Simulation summary

| crystal | system | functional | remark | stable charge state at the VBM of 4H-SiC [e] | stable charge state at the CBM of 4H-SiC [e] |
|---|---|---|---|---|---|
| C DB with three Si nearest neighbours near the interface of SiO2/4H-SiC, polar faces | 1.0 Å into the 4H-SiC from interface 2, the C face, (000-1), of 4H-SiC against SiO2 | HISS | one site in one model; shallow levels aren't counted | 0.00 | -1 |
| missing O atom near the interface of Al2O3 with 4H-SiC(0001) | 5.9 Å into the amorphous Al2O3 from interface 1, the Si face, (0001), of 4H-SiC against Al2O3, at a site bonded to 3 Al | HISS | one site in one model; shallow levels aren't counted; includes a wider rearrangement of the stack; a lower structure may be missing | 2 | 0.00 |